Simulation summary

formula & case & theory & remark & result \\
\hline
hexagonal 2H-MoSe$_{2}$ (P63/mmc) with Mo sites 4.17% occupied by Nb (6.7×10²⁰ dopants/cm³) & layered bulk, periodic dopants (q = 0), undoped r2SCAN+rVV10 cell, w/o SOC & r²SCAN on r²SCAN+rVV10 geometries & not checked against measurements & energy of the conduction valley at 0.25 of the way from K to H relative to the band edge (undoped host) 0.179 eV; change on doping in the energy of the conduction valley at 0.25 of the way from K to H relative to the band edge 0.013 eV; depth of the valence valley at K below the valence band edge (undoped host) 0.323 eV; change on doping in the depth of the valence valley at K below the valence band edge -0.060 eV \\
As-doped 2H-WS$_{2}$ (P63/mmc, 6.25% of S sites substituted, 2.3×10²¹ cm⁻³) & layered bulk, periodic dopants (q = 0), undoped r2SCAN+rVV10 cell, w/o SOC & r²SCAN on r²SCAN+rVV10 geometries & not checked against measurements & energy of the conduction valley at 0.25 of the way from K to H relative to the band edge (undoped host) 0.168 eV \\
P-doped 2H-WS$_{2}$ (P63/mmc, 6.25% of S sites substituted, 2.3×10²¹ cm⁻³) & layered bulk, periodic dopants (q = 0), undoped r2SCAN+rVV10 cell, w/o SOC & LAK on r²SCAN+rVV10 geometries & not checked against measurements & energy of the conduction valley at 0.25 of the way from K to H relative to the band edge (undoped host) 0.162 eV; change on doping in the energy of the conduction valley at 0.25 of the way from K to H relative to the band edge 0.021 eV \\
hexagonal 2H-MoSe$_{2}$ (P63/mmc) with Mo sites 2% occupied by Re (3.2×10²⁰ dopants/cm³) & layered bulk, periodic dopants (q = 0), undoped r2SCAN+rVV10 cell, w/o SOC & LAK on r²SCAN+rVV10 geometries & not checked against measurements & energy of the conduction valley at 0.25 of the way from K to H relative to the band edge (undoped host) 0.172 eV; change on doping in the energy of the conduction valley at 0.25 of the way from K to H relative to the band edge -0.007 eV; depth of the valence valley at K below the valence band edge (undoped host) 0.315 eV; change on doping in the depth of the valence valley at K below the valence band edge -0.004 eV \\